DFT results

1. am-InGaZnO₄, O atom (bonded to 3 In and 1 Zn; 2.54 Å from the defect) at an O vacancy holding two H (charge 0; as one H on metal and a hydroxyl; the missing O was bonded to 3 In; nearest metals In at 2.0 Å, In at 2.1 Å, In at 2.3 Å, Zn at 3.0 Å and Zn at 3.2 Å): r²SCAN (remark: such values missed their lab check; a learned potential made the glass; it may ionize in a larger cell; includes a lasting rearrangement of the glass) quadrupole coupling C_Q of ¹⁷O 1.88 MHz, field-gradient asymmetry η 0.84